Simulation summary

formula, symmetry, method, result
AgCu₃Sr₄, Pmm2, r²SCAN, volume 29.1 Å³/atom
YFe(AsO4)2, I-4m2, r2SCAN+U, mean Bader charge on yttrium atoms 2.31 e; mean Bader charge on iron atoms 2.05 e; mean Bader charge on arsenic atoms 2.83 e; mean Bader charge on oxygen atoms -1.25 e